| Crystal | Case | Functional | Remark | Result |
|---|---|---|---|---|
| amorphous SiO$_2$ surface with 4.1 OH groups per nm² | band of the Si-O stretch of OH bonded to Si (mixed with the bend of OH bonded to Si; motion of the slab's own bonds; the higher in wavenumber of 2 such; one mode per cell) at the reacting site after the step O-H* + SiH3(NiPr2) → O-SiH3* + HNiPr2, in-plane cell area of 1.5 nm² | PBEsol | not checked against measurements; one small patch, and a learned potential made the glass; the product may have lower forms | IR intensity per cell with the field normal to the surface 2.7 km/mol |
| amorphous InGaZnO4 of low density (5.53 g/cm³) | In atom (with a share of the trapped electrons; neighbours O at 2.13, 2.23 and 2.30 Å; nearest metal Zn at 2.82 Å; 4.48 Å from the defect) at interstitial H (charge -1; as a hydroxyl; nearest metals Zn at 2.3 Å, Zn at 2.4 Å, Ga at 3.0 Å, In at 3.0 Å and Zn at 3.0 Å) | r2SCAN | such values missed their lab check, which had only other elements; a learned potential made the glass; metals trap two of the electrons, and in HSE06 such forms are almost never as stable as charge +1; includes a lasting rearrangement of the glass; the sign means little, as η is near 1 | nuclear quadrupole interaction constant C_Q(¹¹⁵In) -311 MHz; asymmetry parameter of the nuclear quadrupole interaction 0.96 |
| bare ruthenium(0001) | reaction [C2H3O2]* + AlMe3 → Me* + [C2H3O2]AlMe2* (AlMe3 = trimethylaluminium) at a full inhibitor layer of acetic acid (bound by AcOH → C2H3O2* + ½ H2; 7.6 per nm²), less one molecule per cell,, A = 1.57 nm² per cell | r²SCAN+rVV10 | an unconfirmed saddle | transition-state Al–O distance (reacting atoms) 2.77 Å; transition-state Al–C distance (reacting atoms) 1.97 Å; transition-state C–Ru distance (reacting atoms) 2.49 Å |